DFT results

r2SCAN+rVV10 gives a Ni$_4$Pt$_4$Fe(100) slab (I4/mmm) (7.8 Å slab) a work function Φ of 4.79 eV.
HSE06 hybrid DFT predicts that a rock-salt scandium monoselenide(110) slab (9.5 Å slab) has a work function Φ of 3.03 eV.
SOGGA predicts that a (100) film of CaZn2Al2 (about 8 Å thick, with Ga for the outermost Al) has a work function Φ of 3.81 eV.
HSE06 hybrid DFT gives the (110) surface of CrPd4 (I4/m) (12.9 Å film) (remark: not the ground state) a work function Φ of 4.77 eV.
GGA-PBEsol predicts that the (001) surface of Hf2ZrCN2 (Immm) (9.7 Å film) has a work function Φ of 3.01 eV.
GGA-PBEsol predicts that the (110) surface of Rh5AgIn4 (P4/mmm) (9.0 Å film) has a work function Φ of 4.69 eV.
GGA-PBEsol predicts that the (100) surface of Ba2Au2Sn (Immm) (9.5 Å film) has a work function Φ of 2.87 eV.
MS-B86bl predicts that a slab model of the (100) surface of IrZrSi (slab thickness of about 13 Å) has a work function Φ of 4.69 eV.
r2SCAN meta-GGA predicts that the (10-10) surface of Zr2Fe3Si (P63/mmc) (12.8 Å film) has a work function Φ of 3.87 eV.
DFT-LDA gives a slab model of the (0001) surface of Co$_4$Fe (parent-cubic {111} orientation, thickness of about 8 Å, with replacement of the outermost cobalt by platinum) a work function Φ of 5.14 eV.
r2SCAN meta-GGA gives a MoW$_3$V$_3$(100) slab (P$\bar{1}$) (9.2 Å slab) a work function Φ of 4.11 eV.
r2SCAN+rVV10 predicts that an AlNiYb(10$\bar{1}$0) slab (P$\bar{6}$2m) (17.1 Å slab) has a work function Φ of 2.99 eV.
GGA-PBEsol gives an In$_5$Y$_4$Ba(110) slab (P4/mmm) (8.0 Å slab) a work function Φ of 3.57 eV.
SG4 predicts that a La$_4$CaN$_4$(001) slab (I4/m) (5.3 Å slab) has a work function Φ of 2.17 eV.
SOGGA predicts that a TiHfN(11$\bar{2}$0) slab (P3m1) (6.2 Å slab) has a work function Φ of 3.15 eV.
r2SCAN meta-GGA gives an AgAu$_2$SrGe(010) slab (Imm2) (9.0 Å slab) a work function Φ of 3.54 eV.
HSE06 hybrid DFT predicts that a slab model of the (100) surface of YLaMg (slab thickness of about 8 Å) (remark: doubtful: this k-mesh is coarse for a metal) has a work function Φ of 2.99 eV.
HSE06 hybrid DFT gives a slab model of the (110) surface of AlGaPtSc (thickness: approx. 12 Å, indexing: ordered cell, substitution: Ti for outermost Sc) a work function Φ of 3.88 eV.
r2SCAN meta-GGA predicts that a CuSrO$_4$(001) slab (P$\bar{1}$) (18.4 Å slab) has a work function Φ of 5.05 eV.
MVS gives an YGe(001) slab (I4$_1$/amd) (5.3 Å slab) a work function Φ of 2.50 eV.
HSE06 hybrid DFT gives a Sc$_5$GeSe$_5$(100) slab (C2/m) (5.7 Å slab) a work function Φ of 3.90 eV.
GGA-PBEsol gives an Al$_5$Co$_2$Ta(100) slab (I4/mmm) (9.7 Å slab) a work function Φ of 4.61 eV.
r2SCAN meta-GGA gives the (001) surface of LaNiSnSi (Cmcm) (8.6 Å film) a work function Φ of 3.92 eV.
GGA-PBEsol predicts that the (101) surface of RhNi2Zn3 (P4/mmm) (5.5 Å film) has a work function Φ of 4.66 eV.
GGA-PBEsol gives a (010) film of Sc3Sb2Te (about 12 Å thick ({110} on the underlying cubic axes), with As for the outermost Sb) a work function Φ of 3.81 eV.
rVV10 gives a sheet of TaPdNiTe3 (P21/m) (2 layers) a work function Φ of 4.69 eV.
MS0 predicts that an Ag$_5$Pd$_6$Mg(010) slab (Cmmm) (6.0 Å slab) has a work function Φ of 4.70 eV.
GGA-PBEsol predicts that an AuMgSr(001) slab (Pnma) (8.9 Å slab) has a work function Φ of 2.56 eV.
DFT-LDA predicts that a CoHfSi(100) slab (I4/mmm) (9.2 Å slab) has a work function Φ of 4.39 eV.
TM gives a Ru$_2$GeSi(110) slab (Fm$\bar{3}$m) (6.3 Å slab) a work function Φ of 4.82 eV.
r2SCAN meta-GGA gives the (101) surface of MnRu5Ga4 (P4/mmm) (11.7 Å film) (remark: doubtful) a work function Φ of 4.06 eV.
TM predicts that a ZnIrCrTi(110) slab (F$\bar{4}$3m) (10.7 Å slab) has a work function Φ of 4.68 eV.